At the DFT (PBE) level, rhombohedral SmZn₃ (R3̄m) shows a G-modulus of 27.5 GPa and an elastic modulus (E) of 73 GPa. According to hybrid DFT (HSE06), triclinic Li₃SiBO₅ (P1) has a calculated minimum direct energy gap of 7.76 eV. At the DFT (r2SCAN) level, Na2SiSe3 (C2/m) shows a cell volume per atom of 28.2 Å³ per atom. At the r2SCAN+rVV10 level, CsYZnTe3 (Cmcm) shows a formation energy per atom of -1.31 eV/atom.